First-principles data

compound; case; method; remark; harmonic frequency ω [1/cm]
bare Ni(111); band of the Mo-Cl stretch of Cl bonded to Mo (one mode per cell) at the reacting site after the step MoO2Cl2 → MoO2Cl* + Cl*, 0.8 nm² cell; r2SCAN+rVV10; "such values missed their lab check in r2SCAN+rVV10; the product may have lower forms"; 414